compound	case	theory	remark	result
a-TiO<sub>2</sub> (4.1 OH/nm²)	reaction O-H* + Ru(chd)(CO)3 → O-Ru(CO)3(chd·H)* (Ru(chd)(CO)3 = tricarbonyl(1,3-cyclohexadiene)ruthenium), cell footprint 1.46 nm², gas pressure set to 10 Pa	transition-state theory on rev-vdW-DF2//r2SCAN+rVV10	this method missed its lab check on sticking probabilities; one patch of a glass that a learned potential made; the product can fall back, so it assumes a further step that takes 1 s	log10 of net reaction events per site per second at 150 °C, disregarding competing reactions -7.3; log10 of net reaction events per site per second at 250 °C, disregarding competing reactions -8.9; log10 of net reaction events per site per second at 350 °C, disregarding competing reactions -9.9; log10 of net reaction events per site per second at 450 °C, disregarding competing reactions -10.7
amorphous HfO2 with 6.7 OH per nm²	reaction [C5H7O2]* + HfCp(NMe2)3 → NMe2* + [C5H7O2]Hf(C5H5)(NMe2)2* (HfCp(NMe2)3 = (cyclopentadienyl)tris(dimethylamido)hafnium) at a full inhibitor layer of acetylacetone (enol) (bound by Hacac + OH* → C5H7O2* + H2O; 3.3 per nm²), less one molecule per cell,, 1.19 nm² cell, gas at 10 Pa	transition-state theory on HSE06-D3(BJ)//r2SCAN+rVV10	not checked against measurements; a higher saddle may lie on the way; from a constrained structure, not a true saddle; one patch of a glass that a learned potential made; other bonds change too; with estimated vibrations	log10 of net reaction events per site per second at 150 °C, disregarding competing reactions -27.8; log10 of net reaction events per site per second at 250 °C, disregarding competing reactions -23.4; log10 of net reaction events per site per second at 350 °C, disregarding competing reactions -20.4
methylated amorphous SiO<sub>2</sub> with 2.8 × 10¹⁴ Si-CH<sub>3</sub>/cm² and 1.4 × 10¹⁴ OH/cm² (SiOCH model)	reaction OH* + Si(OH)(OtBu)3 → C12H27O4Si* + H2O (Si(OH)(OtBu)3 = tris(tert-butoxy)(hydroxy)silane), cell footprint 1.45 nm², gas pressure set to 10 Pa	transition-state theory on rev-vdW-DF2//r2SCAN+rVV10	this method missed its lab check on sticking probabilities; one patch of a glass that a learned potential made; the slab may have a lower form; with estimated vibrations	log10 of net reaction events per site per second at 150 °C, disregarding competing reactions -9.6; log10 of net reaction events per site per second at 250 °C, disregarding competing reactions -8.6; log10 of net reaction events per site per second at 350 °C, disregarding competing reactions -7.9; log10 of net reaction events per site per second at 450 °C, disregarding competing reactions -7.4
a-Si<sub>3</sub>N<sub>4</sub> with 4.3 NH<sub>2</sub>/nm² and 4.3 NH/nm²	reaction N-H* + HfCp(NMe2)3 → N-Hf(C5H5)(NMe2)2* + HNMe2 (HfCp(NMe2)3 = (cyclopentadienyl)tris(dimethylamido)hafnium) at a full inhibitor layer of butanoic acid (bound by nPrCOOH + NH2* → C4H7O2* + NH3; 4.3 per nm²), cell footprint 1.16 nm², gas pressure set to 10 Pa	transition-state theory on HSE06-D3(BJ)//r2SCAN+rVV10	not checked against measurements; from a constrained structure, not a true saddle; its edge-sharing tetrahedra may be unusually reactive; one patch of a glass that a learned potential made; the final products' energy is unknown; the slab has a lower form; with estimated vibrations	log10 of net reaction events per site per second at 150 °C, disregarding competing reactions -63.4; log10 of net reaction events per site per second at 250 °C, disregarding competing reactions -52.1; log10 of net reaction events per site per second at 350 °C, disregarding competing reactions -44.4
amorphous Al2O3 with 7.2 OH per nm²	reaction OH* + tBuCOOH → O2CtBu* + H2O (tBuCOOH = pivalic acid), 1.11 nm² cell, gas at 10 Pa	transition-state theory on rev-vdW-DF2//r2SCAN+rVV10	this method missed its lab check on sticking probabilities; includes a surface proton's move; one patch of a glass that a learned potential made; other bonds change too; the slab has a lower form; with estimated vibrations	log10 of net reaction events per site per second at 150 °C, disregarding competing reactions 1.6; log10 of net reaction events per site per second at 250 °C, disregarding competing reactions 3.3; log10 of net reaction events per site per second at 350 °C, disregarding competing reactions 3.1; log10 of net reaction events per site per second at 450 °C, disregarding competing reactions 2.9
bare Ru(0001)	reaction [C5H7O2]* + HfCp2Cl2 → Cl* + [C5H7O2]Hf(C5H5)2Cl* (HfCp2Cl2 = dichlorobis(cyclopentadienyl)hafnium) at a full inhibitor layer of acetylacetone (enol) (bound by Hacac → C5H7O2* + ½ H2; 2.5 per nm²), less one molecule per cell,, 1.57 nm² cell, gas at 10 Pa	transition-state theory on r2SCAN+rVV10	not checked against measurements; the product can fall back, so it assumes a further step that takes 1 s; with estimated vibrations	log10 of net reaction events per site per second at 150 °C, disregarding competing reactions 1.6; log10 of net reaction events per site per second at 250 °C, disregarding competing reactions -1.0; log10 of net reaction events per site per second at 350 °C, disregarding competing reactions -3.1
bare (110) face of tungsten	reaction HfCl4 → HfCl3* + Cl* at a full inhibitor layer of bis(dimethylamino)dimethylsilane (bound by SiMe2(NMe2)2 → SiC4H12N* + C2H6N*; 1.3 per nm²), cell footprint 1.48 nm², gas pressure set to 10 Pa	transition-state theory on optB88-vdW//r2SCAN+rVV10	not checked against measurements; from a constrained structure, not a true saddle; the inhibitors move aside, over an unknown barrier; the product can fall back, so it assumes a further step that takes 1 s; the top may be a constrained point on the way into the layer; with estimated vibrations	log10 of net reaction events per site per second at 150 °C, disregarding competing reactions -5.1; log10 of net reaction events per site per second at 250 °C, disregarding competing reactions -6.8; log10 of net reaction events per site per second at 350 °C, disregarding competing reactions -8.0
bare Cu(111)	reaction [C2H3O2]* + Hf(NMe2)4 → NMe2* + [C2H3O2]Hf(NMe2)3* (Hf(NMe2)4 = tetrakis(dimethylamido)hafnium) at a full inhibitor layer of acetic acid (bound by AcOH → C2H3O2* + ½ H2; 6.7 per nm²), less one molecule per cell,, 1.48 nm² cell, gas at 10 Pa	transition-state theory on r2SCAN+rVV10	not checked against measurements; from a constrained structure, not a true saddle; the product can fall back, so it assumes a further step that takes 1 s; the top may be a constrained point on the way into the layer; with estimated vibrations	log10 of net reaction events per site per second at 150 °C, disregarding competing reactions -7.2; log10 of net reaction events per site per second at 250 °C, disregarding competing reactions -9.4; log10 of net reaction events per site per second at 350 °C, disregarding competing reactions -10.8
amorphous MoO<sub>3</sub> with 4.1 OH/nm² (model of the native oxide on Mo)	reaction Mo(NtBu)2(NMe2)2 → Mo(NtBu)2(NMe2)* + NMe2* (Mo(NtBu)2(NMe2)2 = bis(tert-butylimido)bis(dimethylamido)molybdenum), cell footprint 1.46 nm², gas pressure set to 10 Pa	transition-state theory on r2SCAN+rVV10	this method missed its lab check on sticking probabilities; an electron probably moves on adsorption; from a constrained structure, not a true saddle; one patch of a glass that a learned potential made; the adsorbed molecule is an ion; the product can fall back, so it assumes a further step that takes 1 s; with estimated vibrations	log10 of net reaction events per site per second at 150 °C, disregarding competing reactions -2.1; log10 of net reaction events per site per second at 250 °C, disregarding competing reactions -3.4; log10 of net reaction events per site per second at 350 °C, disregarding competing reactions -6.0; log10 of net reaction events per site per second at 450 °C, disregarding competing reactions -7.8
amorphous WO<sub>3</sub> with 4.1 × 10¹⁴ OH/cm² (model of W native oxide)	reaction O-H* + MoCl5 → O-MoCl4* + HCl at a full inhibitor layer of (dimethylamino)trimethylsilane (bound by SiMe3(NMe2) + H* → SiC3H9* + C2H7N; 2.7 per nm²), less one molecule per cell,, cell footprint 1.46 nm², gas pressure set to 10 Pa	transition-state theory on r2SCAN+rVV10	not checked against measurements; a product has no bond to the surface, and might desorb; a surface atom is drawn up, over an unknown barrier; from a constrained structure, not a true saddle; may be too low, as electrons probably enter the slab's coarsely sampled conduction band; one patch of a glass that a learned potential made; with estimated vibrations	log10 of net reaction events per site per second at 250 °C, disregarding competing reactions -6.7; log10 of net reaction events per site per second at 400 °C, disregarding competing reactions -5.3; log10 of net reaction events per site per second at 550 °C, disregarding competing reactions -4.3
hydroxylated monoclinic ZrO2(-111), with 4.5 bridging OH per nm²	reaction O-H* + Zr(NMe2)4 → O-Zr(NMe2)3* + HNMe2 (Zr(NMe2)4 = tetrakis(dimethylamido)zirconium) at a full inhibitor layer of bis(dimethylamino)dimethylsilane (bound by SiMe2(NMe2)2 + H* → SiC4H12N* + C2H7N; 2.3 per nm²), less one molecule per cell,, 1.33 nm² cell, gas at 10 Pa	transition-state theory on rev-vdW-DF2//r2SCAN+rVV10	not checked against measurements; with estimated vibrations	log10 of net reaction events per site per second at 150 °C, disregarding competing reactions 3.8; log10 of net reaction events per site per second at 250 °C, disregarding competing reactions 1.6; log10 of net reaction events per site per second at 350 °C, disregarding competing reactions 0.1
a-Ta<sub>2</sub>O<sub>5</sub> (4.7 OH/nm²)	reaction [C5H7O2]* + HfCl4 → Cl* + [C5H7O2]HfCl3* at a full inhibitor layer of acetylacetone (enol) (bound by Hacac + OH* → C5H7O2* + H2O; 3.1 per nm²), cell footprint 1.27 nm², gas pressure set to 10 Pa	transition-state theory on optB88-vdW//r2SCAN+rVV10	not checked against measurements; from a constrained structure, not a true saddle; in the adsorbed product the ligand only bridges to the surface; one patch of a glass that a learned potential made; the product can fall back, so it assumes a further step that takes 1 s; the slab has a lower form; the top may be a constrained point on the way into the layer; with estimated vibrations	log10 of net reaction events per site per second at 150 °C, disregarding competing reactions -7.0; log10 of net reaction events per site per second at 250 °C, disregarding competing reactions -5.7; log10 of net reaction events per site per second at 350 °C, disregarding competing reactions -4.9
TiN (100), bare	reaction AlMe3 → AlMe2* + Me* (AlMe3 = trimethylaluminium), cell footprint 1.16 nm², gas pressure set to 10 Pa	transition-state theory on r2SCAN+rVV10	this method missed its lab check on sticking probabilities; the product can fall back, so it assumes a further step that takes 1 s; with estimated vibrations	log10 of net reaction events per site per second at 150 °C, disregarding competing reactions -13.2; log10 of net reaction events per site per second at 250 °C, disregarding competing reactions -10.8; log10 of net reaction events per site per second at 350 °C, disregarding competing reactions -9.1; log10 of net reaction events per site per second at 450 °C, disregarding competing reactions -8.6
bare Mo(110)	reaction triazole → C2H3N3* (with its ring open; triazole = 1,2,4-triazole), 1.12 nm² cell, gas at 10 Pa	transition-state theory on r2SCAN+rVV10	this method missed its lab check on sticking probabilities	log10 of net reaction events per site per second at 150 °C, disregarding competing reactions 4.5; log10 of net reaction events per site per second at 250 °C, disregarding competing reactions 4.4; log10 of net reaction events per site per second at 350 °C, disregarding competing reactions 4.4; log10 of net reaction events per site per second at 450 °C, disregarding competing reactions 4.4
a-InGaZnO<sub>4</sub> (6.9 OH/nm²)	reaction [C6H6N]* + Hf(NMe2)4 → NMe2* + [C6H6N]Hf(NMe2)3 (Hf(NMe2)4 = tetrakis(dimethylamido)hafnium) at a full inhibitor layer of aniline (bound by aniline + OH* → C6H6N* + H2O; 4.3 per nm²), less one molecule per cell,, cell footprint 1.16 nm², gas pressure set to 10 Pa	transition-state theory on rev-vdW-DF2//r2SCAN+rVV10	not checked against measurements; may be too low, as electrons probably enter the slab's coarsely sampled conduction band; one patch of a glass that a learned potential made; the slab has a lower form; with estimated vibrations	log10 of net reaction events per site per second at 150 °C, disregarding competing reactions -29.5; log10 of net reaction events per site per second at 250 °C, disregarding competing reactions -25.1; log10 of net reaction events per site per second at 350 °C, disregarding competing reactions -22.0
bare Pt(111)	reaction MoCl5 → MoCl4* + Cl* at a full inhibitor layer of bis(dimethylamino)dimethylsilane (bound by SiMe2(NMe2)2 → SiC6H17N2* + ½ H2; 1.2 per nm²), less one molecule per cell,, 1.67 nm² cell, gas at 10 Pa	transition-state theory on r2SCAN+rVV10	not checked against measurements; the product can fall back, so it assumes a further step that takes 1 s; with estimated vibrations	log10 of net reaction events per site per second at 250 °C, disregarding competing reactions 0.5; log10 of net reaction events per site per second at 400 °C, disregarding competing reactions 0.6; log10 of net reaction events per site per second at 550 °C, disregarding competing reactions 0.6
Si(100)-(2×1):H with one H per dimer atom	reaction Si-H* + HfCp(NMe2)3 → Si-NMe2* + HfH(C5H5)(NMe2)2 (HfCp(NMe2)3 = (cyclopentadienyl)tris(dimethylamido)hafnium), cell footprint 1.18 nm², gas pressure set to 10 Pa	transition-state theory on HSE06-D3(BJ)//r2SCAN+rVV10	r2SCAN+rVV10 missed its lab check on sticking probabilities; a lower path may exist; with estimated vibrations	log10 of net reaction events per site per second at 150 °C, disregarding competing reactions -7.3; log10 of net reaction events per site per second at 250 °C, disregarding competing reactions -6.4; log10 of net reaction events per site per second at 350 °C, disregarding competing reactions -5.7; log10 of net reaction events per site per second at 450 °C, disregarding competing reactions -5.2